Computed values

ScPdAuAg in I-4m2, #119, neutral Ag on the Sc site, 32-atom cell, μi = μi(pure element) by r2SCAN -> defect formation energy 2.0 eV